Q: What does r2SCAN+rVV10 give for AuAlSe₂(100) [P4₂/m, tetragonal] (top layer a half-occupied layer of Au, then Se, from the bulk band edges)?
A: The electron affinity (EA) is 3.14 eV.

Task: estimate the HSE06 result for Y₃ZrO₆(21-34) [R-3, rhombohedral] (top layer Y, then YO₂, Y and Zr₂O₈, from the bulk band edges).
Answer: electron affinity (EA) 2.62 eV

Task: estimate the HSE06 result for β-silver bismuth selenide(10-11) (top layer a half-occupied layer of Bi, then Se, from the bulk band edges).
Answer: electron affinity (EA) 3.67 eV

Task: estimate the HSE06 result for Dy₂Be₂GeO₇(100) [P-42₁m, tetragonal] (top layer O, then Dy, from the bulk band edges) (remark: 4f levels left out).
Answer: electron affinity (EA) 0.93 eV

Q: What does HSE06 give for In₂SbP(110) [I-42d, tetragonal] (top layer In, then SbP, from the bulk band edges)?
A: The electron affinity (EA) is 4.34 eV.

Task: estimate the r²SCAN result for the (110) surface of Mg3Sn2O7 [Cmc21] (ending in O over Mg, from the bulk band edges).
Answer: electron affinity (EA) 4.03 eV

Task: estimate the r²SCAN result for a (001)-oriented surface of stoiberite (Cu₅V₂O₁₀) (top layer Cu, then 2 O, CuO and CuVO, from the bulk band edges).
Answer: electron affinity (EA) 5.48 eV

Task: estimate the HSE06 result for the (0001) surface of SrMg5P4 [P-3m1] (ending in half a plane of Mg over P, from the bulk band edges).
Answer: electron affinity (EA) 2.26 eV